Simulation summary

Formula, Space group, System, Theory, Remark, Result
GaCdNd, P-62m, conduction-band electrons, r2SCAN with spin–orbit coupling, "The undoped crystal's own electrons and holes change the coefficient by 10 μV/K or more up to 10²¹ per cm³ at 300 K, up to 10²¹ at 600 K and up to 10²¹ at 900 K, and the second set's often at heavier doping and lower temperature too. Those values hang on the overlap, and on giving electrons and holes the same relaxation time. r2SCAN can close a real gap. In the DFT code and without spin-orbit coupling, HSE06 gives these bands no gap", thermopower at 900 K for a doping level of 1e+18 cm⁻³ -24 uV/K; thermopower at 900 K for a doping level of 1e+19 cm⁻³ -25 uV/K; thermopower at 900 K for a doping level of 1e+20 cm⁻³ -29 uV/K; thermopower at 900 K for a doping level of 1e+21 cm⁻³ -50 uV/K
BaSi2O5 (barium disilicate), C2/c, conduction-band electrons, r2SCAN with spin–orbit coupling, -, thermopower at 900 K for a doping level of 1e+18 cm⁻³ -541 uV/K; thermopower at 900 K for a doping level of 1e+19 cm⁻³ -344 uV/K; thermopower at 900 K for a doping level of 1e+20 cm⁻³ -158 uV/K
ordered Cd0.8Zn0.2Se, R3m, holes in the valence band, HSE06 with spin–orbit coupling, -, thermopower at 900 K for a doping level of 1e+18 cm⁻³ 652 uV/K; thermopower at 900 K for a doping level of 1e+19 cm⁻³ 454 uV/K; thermopower at 900 K for a doping level of 1e+20 cm⁻³ 266 uV/K; thermopower at 900 K for a doping level of 1e+21 cm⁻³ 121 uV/K
CaMgSi (calcium magnesium silicide), Pnma, conduction-band electrons, HSE06 with spin–orbit coupling, -, thermopower at 900 K for a doping level of 1e+18 cm⁻³ -40 uV/K; thermopower at 900 K for a doping level of 1e+19 cm⁻³ -129 uV/K; thermopower at 900 K for a doping level of 1e+20 cm⁻³ -269 uV/K; thermopower at 900 K for a doping level of 1e+21 cm⁻³ -121 uV/K
SrAl2S4 (strontium thioaluminate), Cccm, conduction-band electrons, HSE06 with spin–orbit coupling, -, thermopower at 900 K for a doping level of 1e+18 cm⁻³ -674 uV/K; thermopower at 900 K for a doping level of 1e+19 cm⁻³ -476 uV/K; thermopower at 900 K for a doping level of 1e+20 cm⁻³ -281 uV/K; thermopower at 900 K for a doping level of 1e+21 cm⁻³ -108 uV/K
AgGeSiP3, Cm, holes in the valence band, r2SCAN with spin–orbit coupling, "The undoped crystal's own electrons and holes change the coefficient by 10 μV/K or more up to 10²⁰ per cm³ at 300 K, up to 10²⁰ at 600 K and up to 10²⁰ at 900 K, and the second set's often at heavier doping and lower temperature too. Those values, of which some even have their sign reversed, hang on the overlap, and on giving electrons and holes the same relaxation time. r2SCAN can close a real gap. HSE06 gives these bands a gap of 0.31 eV", thermopower at 900 K for a doping level of 1e+18 cm⁻³ -60 uV/K; thermopower at 900 K for a doping level of 1e+19 cm⁻³ -55 uV/K; thermopower at 900 K for a doping level of 1e+20 cm⁻³ -4 uV/K; thermopower at 900 K for a doping level of 1e+21 cm⁻³ 67 uV/K
ZnMg2P2, P3m1, holes in the valence band, r2SCAN with spin–orbit coupling, -, thermopower at 900 K for a doping level of 1e+18 cm⁻³ 681 uV/K; thermopower at 900 K for a doping level of 1e+19 cm⁻³ 487 uV/K; thermopower at 900 K for a doping level of 1e+20 cm⁻³ 297 uV/K; thermopower at 900 K for a doping level of 1e+21 cm⁻³ 137 uV/K
HfS3 (hafnium trisulfide), Cmcm, conduction-band electrons, r2SCAN with spin–orbit coupling, -, thermopower at 900 K for a doping level of 1e+18 cm⁻³ -659 uV/K; thermopower at 900 K for a doping level of 1e+19 cm⁻³ -465 uV/K; thermopower at 900 K for a doping level of 1e+20 cm⁻³ -274 uV/K; thermopower at 900 K for a doping level of 1e+21 cm⁻³ -126 uV/K
SnMg2GeP4, I-4, conduction-band electrons, r2SCAN with spin–orbit coupling, -, thermopower at 900 K for a doping level of 1e+18 cm⁻³ -724 uV/K; thermopower at 900 K for a doping level of 1e+19 cm⁻³ -526 uV/K; thermopower at 900 K for a doping level of 1e+20 cm⁻³ -331 uV/K; thermopower at 900 K for a doping level of 1e+21 cm⁻³ -158 uV/K
GaLi5S4, P2_1/m, holes in the valence band, HSE06 with spin–orbit coupling, -, thermopower at 900 K for a doping level of 1e+18 cm⁻³ 680 uV/K; thermopower at 900 K for a doping level of 1e+19 cm⁻³ 482 uV/K; thermopower at 900 K for a doping level of 1e+20 cm⁻³ 290 uV/K; thermopower at 900 K for a doping level of 1e+21 cm⁻³ 134 uV/K
SnAgY, P6_3mc, holes in the valence band, HSE06 with spin–orbit coupling, -, thermopower at 900 K for a doping level of 1e+18 cm⁻³ -28 uV/K; thermopower at 900 K for a doping level of 1e+19 cm⁻³ -28 uV/K; thermopower at 900 K for a doping level of 1e+20 cm⁻³ -25 uV/K; thermopower at 900 K for a doping level of 1e+21 cm⁻³ 27 uV/K
RbZn2BO3Cl2, R32, holes in the valence band, HSE06 with spin–orbit coupling, -, thermopower at 900 K for a doping level of 1e+18 cm⁻³ 761 uV/K; thermopower at 900 K for a doping level of 1e+19 cm⁻³ 563 uV/K; thermopower at 900 K for a doping level of 1e+20 cm⁻³ 364 uV/K; thermopower at 900 K for a doping level of 1e+21 cm⁻³ 165 uV/K
AlZnIrTi, F-43m, conduction-band electrons, HSE06 with spin–orbit coupling, -, thermopower at 900 K for a doping level of 1e+18 cm⁻³ 76 uV/K; thermopower at 900 K for a doping level of 1e+19 cm⁻³ -250 uV/K; thermopower at 900 K for a doping level of 1e+20 cm⁻³ -382 uV/K; thermopower at 900 K for a doping level of 1e+21 cm⁻³ -201 uV/K
half-Heusler LuNiBi, F-43m, holes, HSE06 with spin–orbit coupling, -, thermopower at 900 K for a doping level of 1e+18 cm⁻³ -25 uV/K; thermopower at 900 K for a doping level of 1e+19 cm⁻³ -9 uV/K; thermopower at 900 K for a doping level of 1e+20 cm⁻³ 91 uV/K
BeZnTe2, Pmn2_1, conduction-band electrons, HSE06 with spin–orbit coupling, -, thermopower at 900 K for a doping level of 1e+18 cm⁻³ -648 uV/K; thermopower at 900 K for a doping level of 1e+19 cm⁻³ -452 uV/K; thermopower at 900 K for a doping level of 1e+20 cm⁻³ -267 uV/K; thermopower at 900 K for a doping level of 1e+21 cm⁻³ -129 uV/K
SnZrS3, Pnma, conduction-band electrons, r2SCAN with spin–orbit coupling, "The undoped crystal's own electrons and holes change the coefficient by 10 μV/K or more up to 10¹⁸ per cm³ at 900 K, and the second set's often at heavier doping and lower temperature too. Those values hang on the gap, and on giving electrons and holes the same relaxation time. r2SCAN usually makes a gap too narrow. HSE06 gives these bands a gap of 1.52 eV", thermopower at 900 K for a doping level of 1e+18 cm⁻³ -654 uV/K; thermopower at 900 K for a doping level of 1e+19 cm⁻³ -507 uV/K; thermopower at 900 K for a doping level of 1e+20 cm⁻³ -310 uV/K; thermopower at 900 K for a doping level of 1e+21 cm⁻³ -127 uV/K